Computed values

nickel selenite in Pnma by hybrid DFT (HSE06) (remark: not the ground state) → longest O–X distance (X = first-shell neighbor) 1.718 angstrom